Simulation summary

| Formula | System | Method | Remark | Result |
|---|---|---|---|---|
| the aqueous cleavage of the Si-O bond of Si(CH2CH2CF3)(CH3)2-OSiH3 (a cluster model of a silylated oxide or low-k film) by acid hydrolysis with H3O⁺ | 3 further explicit waters, etchant at 1 mol/L, associative path | PBE0-D3(BJ)/SMD//B3LYP-D4 | this method missed its lab check; probably too high, as the hydronium must stay beside the bond | relative Gibbs energy of the pre-reactive complex (25 °C, separated reactants as zero) 35.1 kJ/mol; relative Gibbs energy of TS1 (Si-O bond forming and H transfer, 25 °C, separated reactants taken as zero) 102.1 kJ/mol; Gibbs free energy change for forming the intermediate adduct from the separated reactants at 25 °C 101.7 kJ/mol; ΔG_PC relative to isolated reactants (T = 25 °C) 46.2 kJ/mol |
| reaction of the OH⁻ anion with SiH₂(GeH₃)–GeH₃ (model compound for SiGe) that cleaves the Si–Ge linkage in water | 1 additional explicit water molecule(s), etchant 1 mol/L, associative pathway | r²SCAN-D4/SMD//B3LYP-D4 | this method missed its lab check; with so few waters the separated reactants lie too high, so the etchant seems too reactive | relative Gibbs energy of the pre-reactive complex (25 °C, separated reactants as zero) 24.7 kJ/mol; relative Gibbs energy of TS1 (Si-O formation, 25 °C, separated reactants taken as zero) 37.9 kJ/mol; G(first intermediate, adduct) − G(separated reactants) at 25 °C -6.8 kJ/mol; ΔG_TS2 relative to the free reactants (Si-Ge breaking, T = 25 °C) 12.0 kJ/mol; ΔG(IM2) relative to isolated reactants (bond cleaved, new group on central atom, T = 25 °C) -16.6 kJ/mol; Gibbs free energy of TS3 (H transfer) relative to the separated reactants at 25 °C -14.2 kJ/mol |
| aqueous cleavage of the Si-N bond of SiCl(OH)2-NHSiH3 (a cluster model of nitride with leftover Cl) by HF2⁻ with NH4⁺ | 3 extra explicit H2O, [preassociated etchant] = 1 M, associative mechanism | r²SCAN-D4/SMD//B3LYP-D4 | this method missed its lab check | relative Gibbs energy of the pre-reactive complex (25 °C, separated reactants as zero) 7.9 kJ/mol; relative Gibbs energy of TS1 (Si-F bond forming and H transfer, 25 °C, separated reactants taken as zero) 35.7 kJ/mol; G(first intermediate, adduct) − G(separated reactants) at 25 °C 2.2 kJ/mol; G_rel of the 2nd TS (2 H transfers, T = 25 °C, zero at isolated reactants) 7.4 kJ/mol; ΔG of the second intermediate vs. separated reactants (adduct, 25 °C) -11.4 kJ/mol; free energy of the third transition state (Si-N bond breaking) with respect to the isolated reactants at 25 °C -2.5 kJ/mol |
| F⁻-induced Ta–N scission under aqueous conditions in the TaO(OH)₂-NHTaO(OH)₂ cluster model of an oxidized tantalum nitride surface | with 3 extra explicit water molecules and 1 M etchant, route where the new group first attaches to the metal | ωB97M-V/SMD//B3LYP-D4 | this method missed its lab check; includes the metal's uptake of water; the metal may hold too few waters; forms with a further bridge, which can be much lower, were left out | relative Gibbs energy of the pre-reactive complex (25 °C, separated reactants as zero) -91.1 kJ/mol; relative Gibbs energy of TS1 (Ta-F formation, 25 °C, separated reactants taken as zero) -83.3 kJ/mol; ΔG(INT) relative to isolated reactants (bond unbroken, new metal-bound group other than H₂O, T = 25 °C) -152.6 kJ/mol; ΔG_TS2 relative to the free reactants (Ta-N breaking, T = 25 °C) -111.8 kJ/mol; ΔG_PC relative to isolated reactants (T = 25 °C) -185.9 kJ/mol |